1. a-SiO2 with an OH site density of 4.1 sites/nm², reaction O-H* + Hf(NMe2)4 → O-Hf(NMe2)3* + HNMe2 (Hf(NMe2)4 = tetrakis(dimethylamido)hafnium) at a full inhibitor layer of (dimethylamino)dimethyl(octyl)silane (bound by SiMe2(nOct)(NMe2) + H* → SiC10H23* + C2H7N; 2.8 per nm²), supercell area of 1.45 nm²: optB88-vdW//r2SCAN+rVV10 (remark: not checked against measurements; one patch of a glass that a learned potential made; the slab has a lower form) E(adsorbed products) − E(separated reactants) 1.46 eV